Simulation summary

Crystal & Space group & System & Method & Remark & DFT-RPBE transition state energy for dissociative chemisorption of O$_2$ [eV] \\
\hline
tetragonal ScPtAu$_8$ & P4/m & (121) surface plane & RPBE & on (121), nearest to Sc, at a higher saddle than the lowest, with the bond at 1.31 Å & -0.69 \\